First-principles data

At the r2SCAN meta-GGA level, Sb4 V5 [I4/m] shows a maximum phonon wavenumber of 282 cm^-1, a DOS-weighted average phonon frequency ω$_{av}$ of 171 cm^-1, a Θ$_D$ from the first moment of the phonon DOS of 327 K, a largest phonon band gap of 25 cm^-1, a vibrational zero-point energy of 31.7 meV atom⁻¹ and a constant-volume specific heat (Cv, 298 K) of 0.284 J/g·K.